DFT results

* B4AsP3 (Cm): r²SCAN+D3(BJ) electron band mass 0.34 m0
* Ni2PdSn (Cmcm), on the lattice of Ni2AuSn: r2SCAN DOS within ~0.2 eV of EF 0.639 states/eV per atom
* InTiSeS (R3m): LDA DOS within ~0.2 eV of EF 0.534 states/eV per atom, Fermi velocity averaged over the Fermi surface 3.963 10⁵ m/s
* CuCaF6 (R-3), biaxial ε∥ = -0.8%, (0001) plane: HSE06 E_strain -0.040 meV/atom, average in-plane stress (tensile positive) -0.113 GPa